Simulation summary

Crystal	Space group	Method	E_f [eV atom⁻¹]
Y2NiBi4	Pccm	r²SCAN+rVV10	-0.63
MoMn3AlAs4	Ama2	r²SCAN+rVV10	-0.12